Calculated properties

Zr$_2$Ge (space group No. 140)
functional: r2SCAN meta-GGA
ρ: 7.05 g cm⁻³
signed distance to the hull of all other phases (positive above): -25 meV per atom
cohesive energy per atom: 5.89 eV atom⁻¹
total DOS at the Fermi energy: 0.46 per eV per atom

InTaF8 (space group P21/c)
functional: r2SCAN+rVV10
formation energy from the elements: -3.21 eV atom⁻¹

Ni$_3$AgAs$_3$ (space group No. 10)
functional: r2SCAN+rVV10
net magnetization: 0.00 μB/atom

CaIr2O5 (space group P42/mnm)
functional: r2SCAN meta-GGA
ρ: 8.84 g cm⁻³
cohesive energy per atom: 5.27 eV atom⁻¹
total DOS at the Fermi energy: 0.354 per eV per atom

AlMoO3(PO4) (space group P21/c)
functional: r2SCAN+rVV10
ρ: 3.25 g cm⁻³
cohesive energy per atom: 5.84 eV atom⁻¹

ordered Mg$_{0.25}$Hg$_{0.75}$O (space group No. 5)
functional: r2SCAN+rVV10
ρ: 10.04 g cm⁻³
signed distance to the hull of all other phases (positive above): 42 meV per atom
cohesive energy per atom: 2.98 eV atom⁻¹

CaRhF$_6$ (space group No. 148)
functional: HSE06 hybrid DFT
formation energy from the elements: -2.60 eV atom⁻¹

Lu$_2$MgSe$_4$ (space group No. 227)
functional: r2SCAN meta-GGA
cell volume per atom: 26.8 Å³ per atom

MgSiO3 (space group Cc)
functional: r2SCAN meta-GGA
bulk modulus: 62 GPa
experimental value: MgSiO3 (Ca-poor pyroxene): bulk modulus = 108 GPa (adiabatic)

InSnBSe$_5$ (space group No. 2)
functional: r2SCAN+rVV10
cell volume per atom: 23.6 Å³ per atom

Rb$_6$Cu$_4$Pd$_5$S$_{12}$ (space group No. 12)
functional: r2SCAN+rVV10
bulk modulus: 30 GPa

ScSn2Bi3 (space group R-3m)
functional: r2SCAN+rVV10
formation energy from the elements: -0.14 eV atom⁻¹

MgSn$_{18}$S$_{41}$ (space group No. 1)
functional: r2SCAN+rVV10
formation energy from the elements: -0.47 eV atom⁻¹

LaCo$_4$Ru (space group No. 187)
functional: r2SCAN meta-GGA
net magnetization: 1.38 μB/atom

FeRhGe (space group No. 189)
functional: r2SCAN meta-GGA
net magnetization: 1.01 μB/atom

ErNi2O5Sc (space group P2/c)
functional: HSE06 hybrid DFT
remark: 4f moments left out
net magnetization: 0.00 μB/atom

MoFe$_2$ (space group No. 227)
functional: r2SCAN meta-GGA
cell volume per atom: 13.0 Å³ per atom

Pt2TiSiS6 (space group P2/m)
functional: r2SCAN+rVV10
calculated band gap: 0.00 eV

LiMn2Hg (space group Fm-3m), double counting: fixed, bands: r2scan, kelvin: 600
functional: r2SCAN+DMFT at 600 K with a fixed double counting
percentage of magnetic-ion-derived states at the poorer edge of the DMFT gap E$_g$, reported as 0 if E$_g$ is zero or set by a wide band: 0.00 %
average long-lived magnetic moment of the Mn atoms from DMFT: 3.68 μ_B

Pa$_2$GeS (space group No. 194)
functional: r2SCAN meta-GGA
net magnetization: 0.00 μB/atom

CuZnCoFeS$_4$ (space group No. 3)
functional: r2SCAN+rVV10
formation energy from the elements: -0.62 eV atom⁻¹

Fe$_2$Co$_4$AlGe (space group No. 38)
functional: r2SCAN meta-GGA
modulus of rigidity (G): 113 GPa
Young's modulus E: 286 GPa

Mn$_6$TeO$_{12}$ (space group No. 148)
functional: r2SCAN meta-GGA
energy gain ΔE of the spin-spiral (SS) state vs. the lowest collinear state: 0.0 meV per magnetic atom
spin rotation per unit length along the spiral propagation direction: 0 ° per nm
angular deviation δθ from collinearity for the nearest twisted spin pair in the magnetic spiral: 0.00 deg

Tl$_2$RaGeTe$_4$ (space group No. 14)
functional: r2SCAN meta-GGA
ρ: 6.46 g cm⁻³
signed distance to the hull of all other phases (positive above): 14 meV per atom
cohesive energy per atom: 3.01 eV atom⁻¹